{"formula": "BaMnO2Se", "sg": "Cmcm", "xc": "r2SCAN", "effective mass of holes in the a direction [m_0]": 0.84, "c-axis hole mass m_h,c [m_0]": 2.6, "m_h* along b [m_0]": 6.0}
{"formula": "Mo₂GeC", "sg": "P6₃/mmc, no. 194", "xc": "r2SCAN", "Im ε_inter at ħω = 3 eV": 13, "Im ε_inter at ħω = 5 eV": 13}